Computed values

Ga3Al3As5Sb in Cm (biaxial ε∥ = +2%, (001) plane) was studied in GFN1-xTB (tight binding), where its cell volume per atom equals 24.1 Å3/atom.
ordered Hf0.5Zr0.25Ti0.25O2 in C222 (biaxial ε∥ = +3.6%, (001) plane) was studied in PBEsol (remark: doubtful), where its conduction-band effective mass equals 0.98 m₀.
Within r2SCAN+rVV10, ordered CaSn0.5Ge0.5F4 in P4mm (under an applied pressure of 4 GPa) is found to have a theoretical smallest direct gap of 3.947 eV.
Within LDA, MgCuAsBr in P4/mmm is found to have a density of states N(E) averaged over approximately EF ± 0.2 eV of 0.544 states/eV per atom and a mean Fermi speed of 4.825 10⁵ m/s.
ordered Ti0.5Zr0.5S2 in P-3m1 (biaxial ε∥ = -2.4%, (0001) plane) was studied in PW91 (remark: doubtful: the gap is so narrow that the bands may be crossed or inverted), where its theoretical smallest direct gap equals 0.443 eV.
Within PBE+D3, Cu2PbSnTe4 in I-4 (biaxial ε∥ = +0.8%, (100) plane) is found to have a cell volume per atom of 33.2 Å3/atom.
Within revTPSS, TaIrAl2 in I-4m2 is found to have a density of states at the Fermi energy of 0.563 states/eV per atom and a mean Fermi speed of 3.502 10⁵ m/s.
MoVSe4 in Cmmm was studied in r2SCAN+rVV10, where its density of states N(E) averaged over approximately EF ± 0.2 eV equals 0.699 states/eV per atom, its spin polarization around the Fermi energy equals 16.95 % and its highest spin magnetic moment among all atomic sites equals 1.376 Bohr magnetons.
As measured, SiO2 (phase not stated) at ambient pressure has a band gap of 9.0 eV (300 K). Within PBEsol, beta-cristobalite silicon(IV) oxide in Fd-3m (under an applied pressure of 4.5 GPa) is found to have a theoretical electronic band gap of 5.58 eV.
Within rigid-ion Morse (force field), ordered Zr0.5Ti0.5O2 in Pmma (biaxial ε∥ = -4.5%, (001) plane) is found to have a cell volume per atom of 12.5 Å3/atom.
ordered ScIn0.5Ga0.5O3 in P-3m1 (uniaxial strain ε = -0.75% along [0001]) was studied in PBE (remark: without LO-TO splitting), where its top zone-centre optical mode equals 622 cm-1.
A 2D sheet of CrNbSe4 (under an in-plane biaxial strain of +1.2%) was studied in PBEsol, where its theoretical electronic band gap equals 0.00 eV.
cubic aluminum monophosphide (-4.5% strain along the [110] axis, no transverse cell relaxation) was studied in r2SCAN+D3(BJ), where its lowest optical phonon frequency at Γ (imaginary shown as negative) equals 464.6 cm-1.
Measurements on MgTi2O5 (pseudobrookite, Cmcm) at ambient pressure find a band gap of 3.4 eV. karrooite (MgTi2O5) in Cmcm (at 6 GPa) was studied in GFN1-xTB (tight binding), where its theoretical electronic band gap equals 1.79 eV.
When GeBi4Te7 (P-3m1) at ambient pressure is measured, the band gap is 0.21 eV (electrical resistivity). GeBi4Te7 in P-3m1 (under an applied pressure of 4 GPa) was studied in B3LYP (remark: doubtful: the step to a band edge, which was taken from another method's bands, may not hold here), where its theoretical electronic band gap equals 0.94 eV.
RbZnCO3F in P-6m2 (in the unit cell of KZnCO3F) was studied in HSE06@PBE, where its theoretical electronic band gap equals 3.11 eV.
Experiment gives ZnS (phase not stated) a hole mass of 0.59 m_e. 8H-zinc(II) sulfide in P63mc was studied in PBE, where its direction-averaged hole mass mh (harmonic mean) equals 0.401 m₀.
Within PBEsol, TlCN2 in P63/mmc is found to have a cell volume per atom of 16.0 Å3/atom.
Within PBE, In5AlP6 in Pm (biaxial ε∥ = -1%, (001) plane) is found to have a cell volume per atom of 25.0 Å3/atom.
Within PBEsol, Ta2NbMoP4 in P3m1 (+4.5% biaxial strain in the (0001) plane, other dimensions held) is found to have a density of states N(E) averaged over approximately EF ± 0.2 eV of 0.324 states/eV per atom, a ΔE vs. the undeformed cell of 73.73 meV per atom and a mean in-plane stress σ∥ (positive = tensile) of 15.88 GPa.
Within PBE, MoVC2 in Pmma (+1.5% biaxial strain in the (010) plane, other dimensions held) is found to have a density of states N(E) averaged over approximately EF ± 0.2 eV of 0.639 states/eV per atom, a ΔE vs. the undeformed cell of 10.78 meV per atom and a mean in-plane stress σ∥ (positive = tensile) of 11.28 GPa.
Within PBE, cubic lanthanum aluminum oxide (biaxial ε∥ = +2.4%, (001) plane) (remark: doubtful) is found to have a direction-averaged hole mass mh (harmonic mean) of 0.931 m₀.
CaTl2Si2 in P4mm (biaxial ε∥ = -1%, (110) plane) was studied in PBE, where its cell volume per atom equals 29.6 Å3/atom.
Within PBE, LaTaO4 in P2/c (on the lattice of YTaO4) (remark: doubtful) is found to have a direction-averaged hole mass mh (harmonic mean) of 2.148 m₀.